## RhTa3Ti2 (C2/m, No. 12)
r2SCAN results
states at Fermi level with spin-orbit coupling: 0.96 per eV per atom
cohesive energy with spin-orbit coupling: 6.43 eV/atom

## BaPd2InSb (P4/nmm)
r2SCAN results
states at Fermi level with spin-orbit coupling: 0.73 per eV per atom

## Au6CuIn (Amm2, No. 38)
r2SCAN results
states at Fermi level with spin-orbit coupling: 0.30 per eV per atom

## bcc Hf
r2SCAN results
states at Fermi level with spin-orbit coupling: 1.81 per eV per atom
cohesive energy with spin-orbit coupling: 5.81 eV/atom
measured: Hf (P63/mmc): cohesive energy = 619.4 kJ/mol, or 6.42 eV per atom

## IrTa3W2 (P4/mmm, No. 123)
r2SCAN results
states at Fermi level with spin-orbit coupling: 0.65 per eV per atom
cohesive energy with spin-orbit coupling: 7.64 eV/atom

## Co5Ta3 (Cmcm, No. 63)
r2SCAN results
states at Fermi level with spin-orbit coupling: 0.52 per eV per atom
cohesive energy with spin-orbit coupling: 5.83 eV/atom

## Pd8Sn (I4/mmm)
r2SCAN results
states at Fermi level with spin-orbit coupling: 0.97 per eV per atom

## ZrNbW6 (P4/mmm)
r2SCAN results
states at Fermi level with spin-orbit coupling: 0.46 per eV per atom
cohesive energy with spin-orbit coupling: 7.16 eV/atom